[DFT (r2SCAN)] Ag3NbCl2F6 (space group C2/m): hole mass (along b) = 1.2 m_e, hole mass (at 32° from [101]) = 1.6 m_e, hole mass (at 20° from [10−1]) = 3.6 m_e
[DFT (r2SCAN)] YHSe (space group P-6m2): hole mass (in the ab plane) = 0.19 m_e, hole mass (along c) = 1.1 m_e